Within MACE-MPA-0 (machine-learned potential), Sc6TeO4 [#12] is found to have a mean atomic volume of 14.6 Å3/atom.

IrCoCu2Al6 [#156] was studied in GGA-PBEsol, where its formation enthalpy equals -0.49 eV per atom.

Within GGA-PBEsol, LiLaAu2Zn2 [#12] (remark: doubtful: it relaxed to a cell whose proportions differ from the given one's by over 8%) is found to have an incompressibility of 81 GPa.

RuCoCu2Al2 [#42] was studied in r²SCAN, where its total magnetic moment per atom equals 0.47 μB/atom.

Within vdW-DF-C09, Bi2SiN2O2 [#164] is found to have a conduction-band effective mass of 0.56 mₑ.

MoRh3Al2 [#123] was studied in HSE, where its polycrystalline shear modulus in the Voigt-Reuss-Hill approximation equals 146.1 GPa, its VRH-averaged elastic modulus E equals 366.3 GPa, its elastic stiffness c11 equals 465.6 GPa, its elastic stiffness c12 equals 118.1 GPa, its elastic stiffness c13 equals 166.8 GPa and its elastic stiffness c33 equals 399.6 GPa.

Within HSE, Ba2Sr2Se3Te [#47] (-1% equibiaxial strain in (001)) is found to have a mean atomic volume of 35.2 Å3/atom.

Ag7Ni2 [Fmmm] was studied in SOGGA11, where its formation enthalpy equals 0.11 eV per atom.

Within MS0, Ta3NiO8 [#8] is found to have a total magnetic moment per atom of 0.17 μB/atom.

Rb2Sc2Bi2S [#139] was studied in PET-OMat-S (machine-learned potential), where its elastic stiffness c44 equals 6.54 GPa, its Poisson's ratio (Voigt–Reuss–Hill average) equals 0.241, its vL (polycrystal) equals 2.943 km/s, its transverse acoustic velocity vT in polycrystalline form equals 1.720 km/s and its Debye temperature from elastic constants equals 175.2 K.

Within HSE, MnSe2 [R-3m] (on the lattice of MnS2) is found to have a total magnetic moment per atom of 1.02 μB/atom. Measurements on MnSe2 (P-3m1) find a saturation moment per atom of 1.3 μB (monolayer, film, approximate, MBE-grown on GaSe-seeded GaAs).

Within DFT-LDA, Sc3As2Se [C2/m] (Immm order) is found to have a density of electronic states g(E) within roughly 0.4 eV on either side of the Fermi level of 0.354 states/eV per atom.

Within GGA-PBEsol, In5N2P2Sb [#160] (at 3 GPa) is found to have a mean atomic volume of 21.8 Å3/atom.

Within GGA-PBEsol, MnAu2Sn [#225] (uniaxial strain ∥ [111]: +1.5%) is found to have a density of electronic states g(E) within roughly 0.2 eV on either side of the Fermi level of 0.316 states/eV per atom, a Fermi-surface average of vF of 7.835 10⁵ m/s, a spin polarisation in the vicinity of the Fermi level of -36.26 %, a highest spin moment of any atom of 3.903 Bohr magnetons, a spin-orbit-induced magnetic anisotropy energy (positive for an easy axis) of 0.039 meV/atom and a volumetric magnetocrystalline anisotropy Kmc (positive for easy axis, negative for easy plane) of 0.344 MJ/m³.

KNa2AgO2 [I4/mmm] was studied in HSE (remark: doubtful: it includes the strain energy of another functional's geometry), where its formation enthalpy equals -0.97 eV per atom.

BaMn4O7 [#176] was studied in GGA-PBEsol (remark: not the ground state), where its formation enthalpy equals -1.85 eV per atom.